Task: estimate the r²SCAN result for a 2D sheet of PtAsF (in-plane uniaxial ε = +3%, ⊥ shortest lattice translation).
Answer: energy difference ΔE with respect to the unstrained lattice 4.492 meV/atom and uniaxial stress (tension positive) 1.530 N/m

Task: estimate the PBEsol result for trigonal Al3SbAs2 (space group P3m1, No. 156) (remark: doubtful).
Answer: average nearest-neighbor distance 2.493 Å and cell length c 10.14 Å

Task: estimate the PBEsol result for orthorhombic VTiSi2 (space group Pmm2, No. 25) (under biaxial strain of -1.2% in the (010) plane).
Answer: N(E) within ~0.4 eV of E_F 0.692 states/eV per atom

Task: estimate the r²SCAN result for MgZn4O5 (space group C2/m) (+2.25% uniaxial strain along [001]).
Answer: energy difference ΔE with respect to the unstrained lattice 4.049 meV/atom and tension-positive uniaxial stress 6.054 GPa

Q: What does revPBE give for a 2D sheet of NbS2?
A: The work function Φ is 6.00 eV.

Task: estimate the LDA result for tetragonal RuTiPb2O6 (space group P4/mmm, No. 123).
Answer: bulk elastic modulus 215 GPa

Task: estimate the MACE-MPA-0 (machine-learned potential) result for YIn2GaO6 (space group P-6m2).
Answer: lowest q = 0 optical phonon frequency ν_opt (minus sign if imaginary) 64.33 cm-1

Task: estimate the vdW-DF2 result for orthorhombic NbTi4N5 (space group Immm, No. 71).
Answer: cell volume per atom 10.5 Å3/atom